Calculated properties

α-cristobalite SiO₂(101) slab bearing 4.9 single silanols (≡Si-OH) per square nanometer of surface, band of the Si-O stretch of OH bonded to Si (mixed with the motion of the slab's own bonds; 2 modes per cell) at the reacting site before the step O-HfCl3* + NH3 → O-HfCl2(NH2)* + HCl (earlier: HfCl4 binds at O-H and loses Cl as HCl), 1.6 nm² cell
functional: GGA-PBEsol
remark: such values missed their lab check in r2SCAN+rVV10
harmonic vibrational frequency (intensity-weighted average): 969 cm^-1